Computed values

ScNbMo2Fe2 (space group Imm2) by PBEsol -> mean atomic volume 14.9 A^3/atom
TiW2Se6 (space group R-3) by LDA -> formation energy from the elements -0.63 eV per atom
ordered In0.375Al0.625N (space group Cm) by PBEsol -> average N-site bond length (4 nearest neighbors) 1.999 Å
Au2CuInSn4 (space group Pmn21) by PET-MAD-S 1.6 (machine-learned potential) -> formation energy from the elements -0.01 eV per atom
Fe2CuNi5 (space group Pmmm), +1% biaxial strain in the (001) plane by EAM (force field) -> energy relative to the unstrained structure 0.951 meV atom⁻¹, ⟨σ∥⟩ (tension positive) 1.285 GPa
ordered Ge0.5Si0.5O2 (space group I41md), biaxial ε∥ = +1%, (001) plane by PBEsol -> cell length a 6.157 Å, unit-cell edge length c 5.546 Å, density 5.204 g/cm3, average nearest-neighbour interatomic distance 1.789 Å, smallest first-neighbour distance of germanium 1.868 Å, longest Ge–neighbour distance in the first coordination sphere 1.903 Å
Y2WO6 (space group Cmce), constrained to the Bi2WO6 lattice by rSCAN (remark: doubtful) -> CBM effective mass 0.45 mₑ
Ir3O8 (space group Cmmm) by PW91 -> density of electronic states g(E) within roughly 0.4 eV on either side of the Fermi level 0.717 states/eV per atom
TiWN2 (space group P-6m2) by PBEsol -> mean atomic volume 9.7 A^3/atom
Cs2LiSbI6 (space group Fm-3m) by r2SCAN -> computed VBM–CBM gap 1.99 eV
HfZrS4 (space group P2/m), +6.75% shear strain between [010] and [100] by PBE+D3(BJ) -> average nearest-neighbour interatomic distance 2.536 Å, smallest first-neighbour distance of sulfur 2.533 Å, longest S–neighbour distance in the first coordination sphere 2.557 Å
kagome LuMn6Sn6 by LDA -> computed VBM–CBM gap 0.00 eV
CuGaSiO4 (space group Cc) by PBE -> CBM effective mass 1.42 mₑ
WTe2, nanosheet, biaxial strain ε∥ = -1.5% by LDA -> E_vac − E_VBM 4.74 eV
Cu2ZnSnS4 (space group I-42m) by PBE+D3 -> computed VBM–CBM gap 0.00 eV
MnTeO3 (space group Pnma) by PBE+U -> mean atomic volume 13.5 A^3/atom